According to HSE, Cl incorporated on the Br sublattice (next to 1 Pd) in Cs2PdHgBr6 (No. 139) (site fraction 1/24) has an a-axis lattice constant of 7.991 Å, a c of 11.43 Å, a ⟨dNN⟩ at the dopant site of 2.331 Å and a relative change in volume per atom of -0.520 %.
According to MS1, the (100) face of ordered Hf0.8Ti0.2N (No. 87) (10.6-Å-thick slab) (remark: doubtful: it includes the strain energy of another functional's geometry) has an E_surf of 1.97 J m-2.
According to HSE06+D3(BJ), a neutral Pt-on-Te antisite (site 2 of 2) in Pt2Se3Te (P3m1) (36-atom cell, from the pure elements) (remark: doubtful: it includes the strain energy of another functional's geometry) has an E_f of 1.33 eV.
At the HSE06+D3(BJ) level, a 2D form of ScCl (No. 166) (3-layer slab) shows a mean density of states in a window of roughly ±0.2 eV centred on EF of 1.055 states/eV per atom.
According to PBEsol+D3, a neutral vacancy on the Ca sublattice in a sheet of CaPS3 (cell size N_atoms = 40) has a total spin magnetic moment of the cell of 2 μB and a highest spin magnetic moment among all atomic sites of 0.172 μB.
According to MACE-MPA-0 (machine-learned potential), a neutral native O interstitial in Ba3Bi4O12 (No. 204) (38-atom simulation cell, with respect to the elemental phases) has an E_f of 0.72 eV.
According to HISS, a 2D form of ZrS2 has an E_vac − E_CBM of 5.02 eV.
At the GGA-PBEsol level, CuIn2PSe2 (No. 119) shows a computed bandgap energy of 0.00 eV.
At the r2SCAN+SOC level, Hf substituting for Zr (next to 6 P) in Zr4P3S (R-3m) (1 in 16) (remark: doubtful: the cells may differ in a second way, such as a distortion that only some of them made, so their differences needn't come from the stated change) shows a mean density of states in a window of roughly ±0.4 eV centred on EF of 0.411 states/eV per atom.
At the GGA-PBEsol level, the (010) face of YNiZn3 (No. 11) (4.0-Å-thick slab) shows an E_surf of 1.32 J m-2.
At the HSE06+D3 level, TeOSe (No. 11) shows an a-axis lattice constant of 4.420 Å, a cell length b of 3.656 Å, a c of 8.018 Å, a theoretical density of 5.753 g/cm^3, a mean nearest-neighbour (NN) spacing of 2.141 Å and a mean separation ⟨d⟩ between selenium and its 2 closest neighbors of 2.608 Å.
At the DFT-LDA level, the (100) face of Ca2Ir2Al3 (No. 12) (9.4-Å-thick slab) shows a computed bandgap energy of 0.00 eV.